Calculated properties

r2SCAN+rVV10 predicts that Cs$_{2}$ZnTeS in No. 11 has a V/N of 39.5 Å³ per atom. r²SCAN gives SrRhAs$_{2}$ in No. 44 a V/N of 22.2 Å³ per atom. r2SCAN+rVV10 gives LaPrBr5 in P21/m a V/N of 31.5 Å³ per atom. r2SCAN+rVV10 predicts that K2Np2TiS6 in C2/m has a V/N of 26.5 Å³ per atom. r²SCAN gives P$_{2}$SeO$_{7}$ in No. 205 a V/N of 13.6 Å³ per atom. r²SCAN predicts that Pd3Pt2Cu3 in Immm has a V/N of 13.8 Å³ per atom. r2SCAN+rVV10 gives cubic Cs2TlAgCl6 in No. 225 a V/N of 29.1 Å³ per atom. r2SCAN+U+rVV10 predicts that CsTlMoCl$_{6}$ in No. 149 has a V/N of 35.3 Å³ per atom.